Calculated properties

[harmonic transition-state theory on rev-vdW-DF2] splitting of chemisorbed CHOH into adsorbed COH and a hydrogen adatom on Al-terminated NiAl(100) (remark: this method missed its lab check on barriers): log10 of the forward rate constant in s⁻¹ (200 °C) = 0.5, log10 of the forward rate constant in s⁻¹ (300 °C) = 2.8, log10 of the forward rate constant in s⁻¹ (400 °C) = 4.5, log10 of the backward rate constant in s⁻¹ (300 °C, per site at unit coverages) = 3.7